First-principles data

Within r2SCAN+rVV10 with HSE06 band edges, I-4 ZnAl2Se4(100) on I-42d SiO2(001) is found to have a VBO (film relative to the substrate) of 2.35 eV and a CBO (film relative to the substrate) of -2.25 eV. the monoclinic Nb₂O₅(001)/hexagonal MoTe₂(0001) heterojunction was studied in r2SCAN+rVV10 with HSE06 band edges, where its VBO (film relative to the substrate) equals -3.68 eV and its CBO (film relative to the substrate) equals -0.782 eV.